Calculated properties

compound	symmetry	case	theory	electron affinity [eV]
beta-triniobium octabromide	-	2D sheet, layer count 2	HSE06@PBE	4.01
InBPSb(11-20) slab	P3m1, no. 156	7.8 Å slab	GGA-PBEsol	4.00